Simulation summary

| compound | system | method | density of electronic states g(E) within roughly 0.4 eV on either side of the Fermi level [states/eV per atom] |
|---|---|---|---|
| TaMoS4 | antimony substituting for molybdenum (Sb_{Mo}) in a sheet, 16.7% Sb doping | PBEsol | 0.321 |